DFT results

Calculations on Ti-site-substituted PbTiO3 in the perovskite structure (4 Zr per 8 f.u.) (a single unstressed quasi-random cell) with r²SCAN+rVV10 (remark: not checked against measurements) yield a total energy relative to the perovskite end members (0.5 PbTiO3 + 0.5 PbZrO3) of 62.5 meV per formula unit.